Simulation summary

According to r2SCAN meta-GGA, BiAlO3 (space group P4mm) has a ΣI_IR of 5063 km/mol and a highest infrared-active longitudinal optical mode frequency of 781 cm⁻¹.